Relaxed structures from a DFT study of an ordered monolayer of the thiol C11H24S (R-SH → RS* + ½ H2, R = undecyl) on bare Al(111)

They can include metastable forms, forms that only their symmetry keeps from distorting, and reference structures, such as a clean host or a free molecule. Many lattices were held, and may come from another functional. Learned potentials proposed many of the starting structures, and made any amorphous part.

A slab (12 Al, 11 C, 23 H and 1 S atoms), relaxed in rev-vdW-DF2 with the first 6 atoms held:
47
Lattice="-4.2304 -2.4424 0 0 -4.8848 0 0 0 42" pbc="T T F"
Al -2.82 -3.257 1
Al 0 -3.257 1
Al -1.41 -0.814 1
Al -1.41 -4.071 3.303
Al -2.82 -1.628 3.303
Al 0 -1.628 3.303
Al -2.802 -4.917 5.65
Al -0.016 -4.858 5.653
Al -1.359 -2.419 5.97
Al -3.067 -3.409 7.902
Al -1.669 -5.831 8.369
Al -0.208 -3.44 8.363
S -0.812 -2.131 10.337
H -2.344 -3.968 10.687
C -2.051 -3.098 11.298
H -2.948 -2.468 11.426
H -0.543 -4.119 12.453
C -1.48 -3.558 12.634
H -2.702 -5.335 12.76
H -1.21 -2.682 13.252
C -2.462 -4.455 13.388
H -3.418 -3.914 13.529
H -0.962 -5.432 14.605
C -1.935 -4.92 14.745
H -3.099 -1.854 14.842
H -1.721 -4.039 15.38
C -2.895 -5.855 15.477
H -3.87 -5.345 15.607
H -1.402 -1.933 16.715
C -2.381 -1.43 16.841
H -3.527 -3.263 16.944
H -2.183 -5.429 17.475
C -3.339 -2.37 17.57
H -0.091 -4.313 17.684
H -1.848 -3.307 18.826
C -2.827 -2.803 18.943
H -3.98 -4.63 19.089
H -2.629 -1.905 19.557
C -3.781 -3.726 19.696
H -0.53 -0.779 19.811
H -2.291 -4.66 20.953
C -3.261 -4.141 21.073
H -0.226 -3.51 21.269
H -3.046 -3.235 21.668
C 0 -2.594 21.838
H -0.956 -2.075 22.019
H -3.823 -5.339 22.815

A slab (12 Al, 11 C, 23 H and 1 S atoms), relaxed in rev-vdW-DF2 with the first 6 atoms held:
47
Lattice="-4.2304 -2.4424 0 0 -4.8848 0 0 0 42" pbc="T T F"
Al -2.82 -3.257 1
Al 0 -3.257 1
Al -1.41 -0.814 1
Al -1.41 -4.071 3.303
Al -2.82 -1.628 3.303
Al 0 -1.628 3.303
Al -2.807 -4.859 5.659
Al -0.019 -0.029 5.658
Al -1.462 -2.418 5.937
Al -4.026 -5.824 7.904
Al -2.648 -3.41 8.345
Al -1.192 -0.921 8.347
S -2.064 -2.087 10.32
H -0.519 -3.904 10.714
C -0.829 -3.03 11.311
H -4.17 -4.834 11.442
H -2.353 -4.036 12.457
C -1.415 -3.48 12.644
H -0.208 -0.378 12.789
H -1.686 -2.599 13.255
C -0.447 -4.38 13.412
H -3.719 -6.288 13.561
H -1.962 -5.351 14.617
C -0.991 -4.838 14.765
H -4.065 -4.219 14.879
H -1.21 -3.955 15.396
C -0.039 -0.888 15.508
H -3.292 -2.825 15.64
H -1.543 -1.836 16.743
C -0.561 -1.339 16.871
H -3.651 -5.618 16.98
H -0.756 -0.451 17.502
C -3.842 -4.725 17.606
H -2.858 -4.23 17.726
H -1.106 -3.225 18.856
C -0.128 -2.719 18.976
H -3.205 -2.103 19.119
H -0.329 -1.822 19.592
C -3.402 -6.084 19.728
H -2.422 -5.58 19.839
H -0.654 -4.579 20.99
C -3.916 -6.501 21.106
H -2.72 -3.43 21.297
H -4.129 -5.596 21.703
C -2.94 -2.511 21.866
H -1.982 -1.994 22.039
H -3.341 -2.811 22.847

A slab (12 Al, 11 C, 23 H and 1 S atoms), relaxed in rev-vdW-DF2 with the first 6 atoms held:
47
Lattice="-4.2304 -2.4424 0 0 -4.8848 0 0 0 42" pbc="T T F"
Al -2.82 -3.257 1
Al 0 -3.257 1
Al -1.41 -0.814 1
Al -1.41 -4.071 3.303
Al -2.82 -1.628 3.303
Al 0 -1.628 3.303
Al -2.763 -4.9 5.624
Al -1.438 -2.457 5.631
Al -4.214 -2.516 6.057
Al -4.21 -5.233 7.872
Al -1.432 -5.248 8.428
Al -2.748 -2.787 8.432
S -4.223 -2.59 10.388
H -3.434 -4.856 10.695
C -4.036 -4.17 11.313
H -0.806 -2.178 11.425
H -2.419 -3.382 12.505
H -2.391 -5.866 12.73
C -3.362 -3.94 12.659
H -4.001 -3.302 13.297
C -3.054 -5.256 13.373
H -3.986 -5.842 13.485
H -1.484 -4.454 14.629
C -2.406 -5.056 14.742
H -1.386 -2.078 14.814
H -3.079 -4.455 15.384
C -2.068 -1.481 15.45
H -2.99 -2.088 15.553
H -0.513 -0.681 16.725
C -1.438 -1.282 16.828
H -0.428 -3.194 16.925
H -2.118 -5.562 17.458
C -1.113 -2.588 17.549
H -2.038 -3.189 17.649
H -3.797 -4.22 18.826
C -0.495 -2.374 18.93
H -3.719 -6.729 19.07
H -1.179 -1.757 19.544
C -0.179 -3.668 19.676
H -1.106 -4.266 19.777
H -2.87 -5.292 20.95
C -3.804 -5.875 21.06
H -2.827 -2.93 21.258
H -0.257 -2.798 21.651
C -3.514 -2.28 21.823
H -0.209 -0.41 21.999
H -3.055 -2.077 22.804

A slab (28 Al, 22 C, 46 H and 2 S atoms), relaxed in rev-vdW-DF2 with the first 14 atoms held:
98
Lattice="-9.8709 -2.4424 0 0 -4.8848 0 0 0 42" pbc="T T F"
Al -7.051 -5.699 1
Al -4.23 -5.699 1
Al -8.461 -3.257 1
Al -5.641 -3.257 1
Al -2.82 -3.257 1
Al 0 -3.257 1
Al -1.41 -0.814 1
Al -8.461 -6.513 3.303
Al -7.051 -4.071 3.303
Al -4.23 -4.071 3.303
Al -1.41 -4.071 3.303
Al -5.641 -1.628 3.303
Al -2.82 -1.628 3.303
Al 0 -1.628 3.303
Al -5.661 -4.908 5.601
Al -7.106 -2.419 5.613
Al -4.254 -2.421 5.582
Al -1.405 -2.426 5.595
Al -0.004 -0.015 5.636
Al -2.842 -4.929 5.674
Al -8.42 -4.852 5.839
Al -2.875 -3.255 7.803
Al -5.675 -3.23 7.844
Al -0.103 -3.328 7.975
Al -4.31 -5.666 8.174
Al -1.459 -0.831 8.176
Al -7.106 -5.739 8.27
Al -8.557 -3.289 8.303
S -2.869 -1.119 10.135
S -7.939 -4.612 10.306
H -6.229 -2.889 10.399
H -3.359 -3.746 10.89
H -0.907 -3.768 11.145
C -6.545 -3.694 11.091
H -5.698 -4.394 11.186
C -2.887 -4.622 11.365
C -1.52 -4.25 11.93
H -5.659 -6.243 12.239
H -3.55 -4.98 12.172
H -0.974 -0.275 12.247
H -7.851 -2.5 12.335
C -6.922 -3.092 12.439
H -2.272 -2.412 12.778
H -4.837 -2.753 12.94
H -9.645 -4.757 13.034
C -5.793 -2.194 12.952
C -1.702 -3.299 13.119
H -7.132 -3.899 13.166
C -0.405 -2.834 13.78
H -2.336 -3.795 13.881
H -9.693 -6.158 14.115
H -4.86 -4.721 14.123
H -7.001 -5.994 14.389
C -6.03 -1.641 14.356
H -1.264 -1.039 14.63
H -3.939 -1.22 14.725
C -4.915 -5.585 14.813
H -8.644 -3.328 14.974
C -0.678 -1.915 14.974
H -6.118 -2.483 15.07
C -9.292 -3.866 15.692
H -1.327 -2.444 15.7
H -8.703 -4.737 16.041
H -3.916 -3.27 15.994
C -5.086 -5.074 16.242
H -6.061 -4.556 16.334
H -0.315 -4.523 16.527
H -2.992 -4.654 16.589
C -3.966 -4.134 16.686
H -5.136 -5.937 16.935
C -9.598 -2.951 16.88
H -7.695 -1.924 16.884
C -8.346 -2.456 17.604
H -0.38 -1.045 17.596
H -2.939 -1.833 17.886
H -7.76 -3.328 17.956
C -4.13 -3.627 18.118
H -5.098 -3.096 18.211
H -9.227 -5.547 18.435
H -2.032 -3.234 18.466
C -2.999 -2.704 18.569
C -8.643 -6.42 18.788
H -6.741 -5.396 18.777
H -4.193 -4.491 18.807
H -9.294 -6.947 19.512
C -7.383 -5.93 19.502
H -1.906 -5.316 19.796
H -6.796 -1.919 19.842
C -3.153 -2.209 20.008
H -4.11 -1.664 20.104
H -8.259 -4.132 20.375
H -1.038 -1.858 20.406
C -1.996 -1.314 20.451
C -7.683 -5.018 20.691
H -3.229 -3.081 20.684
H -6.759 -4.661 21.174
H -8.279 -5.546 21.454
H -2.129 -0.953 21.483

A slab (28 Al, 22 C, 46 H and 2 S atoms), relaxed in rev-vdW-DF2 with the first 14 atoms held:
98
Lattice="-9.8709 -2.4424 0 0 -4.8848 0 0 0 42" pbc="T T F"
Al -7.051 -5.699 1
Al -4.23 -5.699 1
Al -8.461 -3.257 1
Al -5.641 -3.257 1
Al -2.82 -3.257 1
Al 0 -3.257 1
Al -1.41 -0.814 1
Al -8.461 -6.513 3.303
Al -7.051 -4.071 3.303
Al -4.23 -4.071 3.303
Al -1.41 -4.071 3.303
Al -5.641 -1.628 3.303
Al -2.82 -1.628 3.303
Al 0 -1.628 3.303
Al -5.67 -4.905 5.63
Al -2.8 -4.892 5.623
Al -7.067 -2.471 5.597
Al -4.204 -2.471 5.58
Al -0.017 -0.049 5.634
Al -8.448 -4.895 5.696
Al -1.447 -2.446 5.753
Al -9.863 -5.853 7.915
Al -4.21 -5.724 7.868
Al -5.554 -3.236 7.889
Al -7.031 -5.798 8.057
Al -8.518 -3.334 8.116
Al -2.795 -3.392 8.248
Al -1.406 -0.963 8.342
S -7.062 -4.307 9.951
S -2.392 -2.176 10.325
H -0.603 -3.79 10.533
H -8.084 -6.087 11.25
C -1.086 -3.095 11.248
H -5.625 -1.665 11.286
C -7.366 -5.29 11.504
H -0.327 -2.357 11.55
C -6.063 -5.868 12.038
H -2.419 -4.552 12.136
H -5.327 -5.056 12.19
H -7.833 -4.603 12.23
H -0.093 -0.523 12.34
C -1.606 -3.872 12.455
C -0.468 -4.682 13.088
H -2.037 -3.176 13.197
H -4.657 -3.127 13.194
H -7.068 -2.514 13.188
H -9.485 -6.455 13.3
C -6.3 -1.732 13.349
C -5.042 -2.383 13.917
H -4.244 -1.623 14.023
H -6.724 -5.921 14.102
H -9.317 -4.614 14.18
H -1.727 -1.17 14.206
C -0.839 -0.53 14.378
C -9.556 -3.822 14.914
H -8.645 -3.196 14.982
H -1.141 -4.676 15.145
H -3.821 -4.616 15.105
H -6.152 -3.749 15.171
C -5.297 -3.05 15.267
C -4.093 -3.81 15.813
H -3.216 -3.135 15.854
H -8.547 -6.192 16.037
H -5.615 -2.283 16.001
H -0.888 -2.605 16.239
C -9.821 -4.459 16.278
H -7.73 -4.787 16.725
C -8.678 -5.358 16.753
H -2.97 -1.185 16.994
H -0.126 -1.22 17.026
H -5.244 -5.041 17.167
C -4.335 -4.408 17.197
C -3.158 -5.24 17.702
H -2.241 -4.618 17.686
H -4.554 -3.595 17.917
H -7.661 -2.813 17.918
H -9.839 -6.476 18.202
C -8.88 -5.922 18.16
H -6.782 -6.298 18.544
C -7.746 -1.957 18.616
H -8.985 -5.086 18.878
H -2.003 -2.589 18.882
H -4.269 -1.546 19.128
C -3.355 -0.921 19.108
H -1.25 -1.129 19.526
C -2.163 -1.751 19.585
H -3.536 -4.977 19.819
H -6.661 -4.247 19.815
C -7.922 -2.478 20.043
H -8.88 -3.026 20.115
C -6.774 -3.383 20.491
H -5.818 -2.835 20.489
H -8.011 -6.504 20.735
C -2.321 -2.289 21.005
H -3.217 -2.927 21.093
H -1.45 -2.893 21.308
H -6.933 -3.771 21.509
H -2.428 -1.467 21.732

A slab (28 Al, 22 C, 46 H and 2 S atoms), relaxed in rev-vdW-DF2 with the first 14 atoms held:
98
Lattice="-9.8709 -2.4424 0 0 -4.8848 0 0 0 42" pbc="T T F"
Al -7.051 -5.699 1
Al -4.23 -5.699 1
Al -8.461 -3.257 1
Al -5.641 -3.257 1
Al -2.82 -3.257 1
Al 0 -3.257 1
Al -1.41 -0.814 1
Al -8.461 -6.513 3.303
Al -7.051 -4.071 3.303
Al -4.23 -4.071 3.303
Al -1.41 -4.071 3.303
Al -5.641 -1.628 3.303
Al -2.82 -1.628 3.303
Al 0 -1.628 3.303
Al -8.506 -4.891 5.603
Al -5.626 -4.892 5.595
Al -2.857 -4.901 5.628
Al -7.095 -2.465 5.59
Al -1.423 -2.469 5.625
Al -4.254 -2.407 5.631
Al -9.867 -7.32 5.756
Al -7.02 -5.689 7.835
Al -5.667 -3.268 7.898
Al -1.493 -0.911 7.937
Al -2.865 -3.314 7.984
Al -8.516 -3.327 8.155
Al -0.058 -3.281 8.185
Al -4.253 -5.75 8.45
S -8.893 -6.773 10.094
H -5.577 -3.78 10.521
S -4.171 -5.752 10.733
H -1.112 -0.463 10.877
H -6.532 -5.221 10.982
C -5.593 -4.672 11.178
H -1.407 -2.931 11.312
C -0.298 -4.783 11.363
C -0.814 -3.52 12.04
H -9.654 -3.002 12.078
H -9.823 -5.33 12.329
H -6.874 -2.546 12.254
C -5.535 -4.202 12.625
H -4.629 -3.586 12.766
H -7.678 -4.004 12.861
H -2.527 -4.437 12.994
C -6.772 -3.375 12.982
H -2.763 -1.949 13.243
H -5.45 -5.071 13.306
C -1.663 -3.81 13.28
H -8.072 -6.038 14.026
H -1.069 -4.404 14
C -2.139 -2.524 13.955
H -1.259 -1.886 14.173
C -6.725 -2.807 14.398
H -5.818 -2.181 14.506
H -8.864 -2.599 14.673
C -7.953 -1.974 14.762
H -3.802 -3.384 15.045
H -6.613 -3.635 15.127
H -3.971 -5.751 15.209
C -2.916 -2.755 15.249
H -9.204 -4.595 15.819
C -3.354 -1.454 15.918
H -2.293 -3.336 15.957
H -2.461 -0.831 16.12
C -7.876 -6.269 16.169
H -6.959 -5.654 16.254
H -0.136 -3.588 16.468
C -9.087 -5.42 16.551
H -7.758 -2.205 16.904
H -5.037 -2.263 17.013
H -5.135 -4.629 17.199
C -4.131 -1.661 17.217
H -0.43 -0.706 17.638
C -4.528 -5.239 17.898
H -3.522 -2.265 17.917
C -8.985 -4.837 17.96
H -8.061 -4.231 18.036
H -3.619 -4.642 18.098
H -1.239 -2.138 18.283
C -0.312 -1.537 18.363
H -8.865 -5.663 18.688
H -6.233 -6.001 18.99
C -5.303 -5.437 19.199
H -6.215 -3.481 19.203
H -1.514 -4.135 19.471
C -0.2 -0.966 19.776
C -5.655 -4.129 19.902
H -9.136 -2.822 19.859
H -4.714 -1.19 19.886
H -4.723 -3.582 20.137
H -2.329 -0.677 20.15
C -1.393 -4.981 20.169
H -0.098 -1.8 20.495
H -7.417 -4.856 20.96
H -1.278 -4.563 21.181
C -6.471 -4.334 21.177
H -6.721 -3.375 21.659
H -5.917 -4.943 21.91

A slab (16 Al, 11 C, 23 H and 1 S atoms), relaxed in rev-vdW-DF2 with the first 8 atoms held:
51
Lattice="2.8203 4.8848 0 -2.8203 4.8848 0 0 0 42" pbc="T T F"
Al 0 1.628 1
Al -1.41 4.071 1
Al 1.41 4.071 1
Al 0 6.513 1
Al 0 3.257 3.303
Al -1.41 5.699 3.303
Al 1.41 5.699 3.303
Al 0 8.141 3.303
Al -1.382 2.418 5.651
Al -2.807 4.881 5.652
Al 0.038 4.876 5.651
Al 1.395 2.455 5.77
Al -1.432 4.086 7.937
Al 0.085 6.467 7.961
Al 0.032 1.594 8.285
Al 1.458 4.058 8.285
S 0.504 2.978 10.252
H -0.394 6.436 10.709
H 0.439 8.74 11.15
C -0.994 7.136 11.323
C -0.116 8.212 11.949
H -1.52 6.544 12.092
H 2.068 4.085 12.446
H 1.499 6.863 12.449
H -0.474 4.308 12.811
C 0.871 7.621 12.959
C -1.05 3.792 13.603
H 0.311 7.081 13.747
H -1.683 4.566 14.083
H 0.552 2.446 14.163
H 1.379 4.806 14.53
C -0.088 3.214 14.643
C 0.799 4.269 15.306
H -0.667 2.681 15.422
H 0.157 5.035 15.786
H -0.416 7.814 15.867
H -2.428 5.291 16.238
C 1.758 3.691 16.347
C 2.638 4.749 17.015
H 1.178 3.152 17.12
H 1.993 5.509 17.5
H -1.389 3.414 17.572
H -0.583 5.777 17.909
C -2.032 4.179 18.051
C -1.148 5.246 18.699
H 0.219 8.531 18.838
H -1.793 6.01 19.174
H 0.482 3.917 19.278
C -0.176 4.678 19.732
H 0.467 5.463 20.161
H -0.716 4.196 20.562

A slab (16 Al, 11 C, 23 H and 1 S atoms), relaxed in rev-vdW-DF2 with the first 8 atoms held:
51
Lattice="-5.6405 0 0 0 -4.8848 0 0 0 42" pbc="T T F"
Al -2.82 -3.257 1
Al 0 -3.257 1
Al -4.23 -0.814 1
Al -1.41 -0.814 1
Al -4.23 -4.071 3.303
Al -1.41 -4.071 3.303
Al -2.82 -1.628 3.303
Al 0 -1.628 3.303
Al -5.633 -4.818 5.648
Al -2.821 -4.82 5.643
Al -1.407 -2.455 5.735
Al -4.229 -2.426 5.662
Al -1.406 -0.757 7.833
Al -4.229 -0.748 7.981
Al -5.609 -3.182 8.186
Al -2.837 -3.18 8.169
S -1.42 -3.496 10.127
H -3.362 -1.231 10.885
H -0.897 -1.246 10.907
C -1.441 -2.1 11.343
C -2.856 -1.704 11.749
H -3.444 -2.608 11.999
H -0.866 -2.467 12.212
H -4.744 -4.656 12.51
H -2.235 -4.741 12.687
C -2.852 -0.741 12.938
C -4.25 -0.287 13.359
H -4.875 -1.176 13.578
H -2.352 -1.227 13.799
H -0.488 -3.282 14.231
H -3.609 -3.364 14.367
C -4.227 -4.258 14.584
C -5.612 -3.815 15.054
H -0.592 -4.707 15.268
H -3.713 -4.781 15.414
H -1.809 -1.908 15.909
H -4.937 -2.03 16.079
C -5.573 -2.913 16.288
C -1.316 -2.448 16.741
H -1.953 -3.331 16.943
H -5.075 -3.451 17.119
H -3.155 -0.537 17.569
H -0.651 -0.664 17.776
C -1.29 -1.547 17.976
C -2.68 -1.078 18.409
H -3.32 -1.961 18.597
H -0.806 -2.086 18.815
H -2.033 -4.176 19.481
C -2.657 -0.185 19.648
H -3.668 -4.727 19.921
H -2.24 -0.723 20.515

A slab (16 Al, 11 C, 23 H and 1 S atoms), relaxed in rev-vdW-DF2 with the first 8 atoms held:
51
Lattice="2.8203 4.8848 0 -2.8203 4.8848 0 0 0 42" pbc="T T F"
Al 0 1.628 1
Al -1.41 4.071 1
Al 1.41 4.071 1
Al 0 6.513 1
Al 0 3.257 3.303
Al -1.41 5.699 3.303
Al 1.41 5.699 3.303
Al 0 8.141 3.303
Al 2.791 4.852 5.649
Al 1.367 7.319 5.649
Al 1.396 2.435 5.662
Al 0.012 4.892 5.79
Al -0.025 1.615 7.913
Al -1.542 3.996 7.985
Al 1.348 4.02 8.307
Al -0.071 6.483 8.302
S 0.424 5.142 10.291
H -0.195 1.237 10.688
H -1.752 3.101 11.177
C 1.735 5.938 11.321
C 1.238 7.227 11.965
H 2.012 5.188 12.082
H 0.258 7.046 12.447
H 0.393 3.035 12.512
H -1.171 4.957 12.836
C -0.591 2.884 12.998
C -1.049 4.198 13.633
H -0.434 2.125 13.79
H -2.052 4.057 14.084
H 0.921 4.848 14.251
H -0.624 6.814 14.539
C -0.086 4.721 14.699
C -0.527 6.043 15.328
H 0.032 3.958 15.492
H -1.542 5.922 15.756
H 1.437 6.669 15.991
H -0.123 8.634 16.253
C 0.421 6.547 16.417
C -0.023 7.868 17.046
H 0.517 5.776 17.206
H -1.038 7.745 17.475
H -0.878 3.606 17.711
H -2.408 5.59 17.909
C -1.899 3.502 18.131
C -2.339 4.842 18.722
H 1.002 7.637 18.942
H 2.276 4.741 19.125
H -0.374 5.461 19.437
C -1.405 5.356 19.816
H -1.723 6.341 20.194
H -1.375 4.661 20.67
